First-principles data

formula	symmetry	method	result
Sc₂ZrGa₂	P4/mbm	r²SCAN	unscreened free-carrier plasma energy ħω_p 3.77 eV; unscreened plasma energy (minimum over polarisation directions) 2.53 eV; lowest plasmon energy 15.07 eV; plasmonic quality factor −ε1/ε2 at 633 nm 0.16; solar absorptance of an opaque sample 46 %; visible transmittance T_vis at a film thickness of 10 nm 39 %
La₃Pd₂Ag₄	C2/m	r²SCAN	unscreened free-carrier plasma energy ħω_p 3.38 eV; unscreened plasma energy (minimum over polarisation directions) 3.05 eV; lowest plasmon energy 10.35 eV; plasmonic quality factor −ε1/ε2 at 633 nm 0.36; solar absorptance of an opaque sample 42 %; visible transmittance T_vis at a film thickness of 10 nm 39 %
CaLa₄S₅	I4/m	r²SCAN+rVV10	unscreened free-carrier plasma energy ħω_p 4.40 eV; unscreened plasma energy (minimum over polarisation directions) 4.10 eV; lowest plasmon energy 2.14 eV; energy width of the transparent range above the plasmon 0.00 eV; plasmonic quality factor −ε1/ε2 at 633 nm 0.98; solar absorptance of an opaque sample 42 %
YAgZn2	Cmcm	r²SCAN	unscreened free-carrier plasma energy ħω_p 4.73 eV; unscreened plasma energy (minimum over polarisation directions) 4.05 eV; lowest plasmon energy 11.57 eV; plasmonic quality factor −ε1/ε2 at 633 nm 0.54; solar absorptance of an opaque sample 35 %; visible transmittance T_vis at a film thickness of 10 nm 32 %
YMgPd₅Si₂	P4/mmm	r²SCAN	unscreened free-carrier plasma energy ħω_p 3.91 eV; unscreened plasma energy (minimum over polarisation directions) 2.98 eV; lowest plasmon energy 13.30 eV; plasmonic quality factor −ε1/ε2 at 633 nm 0.17; solar absorptance of an opaque sample 41 %; visible transmittance T_vis at a film thickness of 10 nm 19 %
Ti₂Fe₂Co₂InAl	P4̄m2	r²SCAN	unscreened free-carrier plasma energy ħω_p 2.17 eV; unscreened plasma energy (minimum over polarisation directions) 1.30 eV; lowest plasmon energy 15.33 eV; solar absorptance of an opaque sample 45 %; visible transmittance T_vis at a film thickness of 10 nm 21 %; energy width ΔE of the hyperbolic window 0.00 eV
ScVCo	Imma	r²SCAN	unscreened free-carrier plasma energy ħω_p 3.65 eV; unscreened plasma energy (minimum over polarisation directions) 3.25 eV; lowest plasmon energy 10.96 eV; plasmonic quality factor −ε1/ε2 at 633 nm 0.14; solar absorptance of an opaque sample 38 %; visible transmittance T_vis at a film thickness of 10 nm 18 %
Cu₃NiO₆	Cmmm	r²SCAN+U	unscreened free-carrier plasma energy ħω_p 2.20 eV; unscreened plasma energy (minimum over polarisation directions) 1.46 eV; onset of interband transitions 0.38 eV; solar absorptance of an opaque sample 55 %; visible transmittance T_vis at a film thickness of 10 nm 34 %; energy width ΔE of the hyperbolic window 0.33 eV
Ni2Cu3Zn2	P-1	r²SCAN	unscreened free-carrier plasma energy ħω_p 6.52 eV; unscreened plasma energy (minimum over polarisation directions) 6.34 eV; lowest plasmon energy 11.04 eV; plasmonic quality factor −ε1/ε2 at 633 nm 0.51; solar absorptance of an opaque sample 31 %; visible transmittance T_vis at a film thickness of 10 nm 27 %
ScAu₂Zn	P4/mmm	r²SCAN	unscreened free-carrier plasma energy ħω_p 6.12 eV; unscreened plasma energy (minimum over polarisation directions) 5.48 eV; lowest plasmon energy 11.87 eV; plasmonic quality factor −ε1/ε2 at 633 nm 0.48; solar absorptance of an opaque sample 34 %; visible transmittance T_vis at a film thickness of 10 nm 31 %
Y₂Ru₂In₃	C2/m	r²SCAN	unscreened free-carrier plasma energy ħω_p 3.36 eV; unscreened plasma energy (minimum over polarisation directions) 2.91 eV; lowest plasmon energy 13.05 eV; solar absorptance of an opaque sample 44 %; visible transmittance T_vis at a film thickness of 10 nm 27 %; energy width ΔE of the hyperbolic window 0.00 eV
TiNiPt₂	P4/mmm	r²SCAN	unscreened free-carrier plasma energy ħω_p 2.59 eV; unscreened plasma energy (minimum over polarisation directions) 2.42 eV; lowest plasmon energy 22.16 eV; solar absorptance of an opaque sample 38 %; visible transmittance T_vis at a film thickness of 10 nm 8 %; energy width ΔE of the hyperbolic window 0.00 eV